According to transition-state theory on optB88-vdW//r2SCAN+rVV10 (no better than guessing on published processes), the initial uptake of dichlorobis(cyclopentadienyl)hafnium with no inhibitor on a-Si3N4 [4.3 NH2 + 4.3 NH per nm²] in comparison with a-SiO2 [4.1 OH per nm²] (precursor partial pressure 10 Pa) (remark: r2SCAN+rVV10 missed its lab check on sticking probabilities; first steps on ideal surfaces, not a film's selectivity; one patch of a glass that a learned potential made; the reference surface relaxed to a lower form; the slab has a lower form; this approach missed its lab check on selectivity; uptake on SiO2 may be too low) has a log10[uptake rate on Si3N4 / uptake rate on SiO2] at 250 °C of -3.5 and a log10[uptake rate on Si3N4 / uptake rate on SiO2] at 350 °C of -2.6.